[optB88-vdW] Sc2ZrZn (No. 123), (110) face, slab thickness = 9.0 Å: work function = 3.66 eV
[r2SCAN-L] BaGeAs (P-6m2), (11-20) surface, 18.3 Å film (remark: doubtful: it includes the strain energy of another functional's geometry): surface energy σ = 0.09 J/m2
[HSE06] SnAl4O7 (No. 31), Bi on the Sn site, 1 of 4 replaced: ΔE_sub = 2.08 eV
[HSE06] MgZn2S3 (No. 157), neutral antisite S on the Zn sublattice (site 2 of 2), 36-atom simulation cell: calculated largest energy gap near the Fermi level = 2.397 eV, calculated energy gap between occupied and unoccupied states = 2.397 eV
[r2SCAN+D3(BJ)] Bi6Te3S5 (No. 8): ΔEf = -0.29 eV per atom
[AM05] V2AlC MAX phase (No. 194), Bi on the vanadium site, 1 of 16 replaced (remark: doubtful: it includes the strain energy of another functional's geometry): ΔE_sub = 6.30 eV
[r²SCAN] Zn2GeSiP4 (No. 82), Sn on the Si site, 1 of 4 replaced: a = 5.446 angstrom, lattice parameter c = 10.69 angstrom, ⟨dNN⟩ (dopant site, 4-fold coordination) = 2.474 angstrom, atomic volume change ΔΩ/Ω0 = 2.312 %
[PBEsol+DMFT] Co2C (No. 58): highest long-lived on-site d-electron moment in the paramagnetic (PM) phase = 0.211 μB, maximum instantaneous local moment of a d shell = 1.451 μB, effective mass enhancement = 1.511
[r²SCAN] Sn4Ge5Si7 (No. 156), neutral vacancy on the Si sublattice (site 2 of 7), 48-atom simulation cell: average outward displacement of the defect's nearest neighbors = -0.575 angstrom, maximum host-atom displacement = 1.791 angstrom
[PBEsol] TiPd2 (No. 139), Au on the Pd site, 1 of 18 replaced: DOS near EF (about ±0.4 eV) = 0.629 states/eV per atom
[PET-MAD-S 1.6 (machine-learned potential)] ScCuIn (No. 194), Y on the Sc site, 1 of 12 replaced: ΔE_sub = -0.07 eV
[LDA] Hf2PtAu (No. 11), (001) face, slab thickness = 12.6 Å (remark: doubtful: it includes the strain energy of another functional's geometry): surface energy σ = 2.15 J/m2
[rVV10] Nb3MoS7Se (No. 160), neutral vacancy on the S sublattice (site 7 of 7), pure-element reservoirs, 36-atom supercell: energy of formation = 2.51 eV
[r2SCAN+D3(BJ)] TaVCdBr6 (No. 8): magnetization M = 0.07 μB per atom
[HSE06] Ti2Pd2InSb (No. 43): calculated largest energy gap near the Fermi level = 0.748 eV, calculated energy gap between occupied and unoccupied states = 0.748 eV
[PBEsol] CoPtNi2Si5 (No. 156), As on the Si site (site 5 of 5), 1 of 20 replaced: DOS near EF (about ±0.4 eV) = 0.390 states/eV per atom